Computed values

1. α-cristobalite SiO2(101) with 4.9 single silanols per nm², O atom (bonded to C and Hf; one of 4 alike) of intact adsorbed Hf(OiPr)4, coverage 0.61 per nm²: r²SCAN+rVV10 (remark: at best metastable, as a reacted form is lower) O–C bond length 1.41 Å, O–Hf bond length 1.91 Å, vertical offset Δz from the highest non-H atom of the pre-adsorption surface 2.7 Å
2. beta-Si$_3$N$_4$, carbon–oxygen defect pair (C$_{\mathrm{N}}$–O$_{\mathrm{i}}$), charge state 0, Cs symmetry: RPBE at r²SCAN's lattice O–C bond length at the defect 1.384 Å